DFT results

Ti2Nb3Ru5(100) (space group C2/m, monoclinic), 12.9 Å film | DFT (r2SCAN) | mean distance to the nearest neighbour: 2.586 Å | distance between the film's outermost nuclei: 11.47 Å | shortest distance between two atoms: 2.437 Å
corundum-type Ti2O3 (space group R-3c), Al substituting for Ti, 1 in 16 | hybrid DFT (HSE06) (remark: doubtful: a missing or small moment may come from starting with too little spin, or none) | substitution energy: 0.87 eV
CaCuW2O8 (space group P-1, triclinic) | HSEsol | calculated gap between filled and empty levels: 2.972 eV | largest spin moment on one atom: 0.756 μB
Fe11Si5 (space group Pm-3m, cubic), Li-for-Si substitution (site 2 of 3), 1 in 10 | hybrid DFT (HSE06) | density of states within about 0.4 eV of the Fermi level: 0.351 states/eV per atom | spin polarisation near the Fermi level: -34.89 % | net spin moment of the cell: 57.29 μB | largest spin moment on one atom: 3.049 μB
Ba2MgGa2As4 (space group C2/m, monoclinic) | DFT (r2SCAN) | density: 5.276 g/cm³ | mean distance to the nearest neighbour: 2.687 Å | lattice constant a: 15.98 Å | lattice constant b: 4.069 Å | lattice constant c: 7.552 Å | β of the conventional cell: 108.9 °
Y2ScN3(11-20) (space group P-3m1, trigonal), 8.4 Å film | r2SCAN+SOC | ionization energy: 2.83 eV
MoZnInF6(11-20) (space group P312, trigonal), 11.0 Å film | HSE12s | net magnetic moment: 0.33 μB/atom
TaWS4 (space group Pmmn, orthorhombic), Nb-for-Ta substitution, 1 in 4 | TM | density of states within about 0.4 eV of the Fermi level: 0.439 states/eV per atom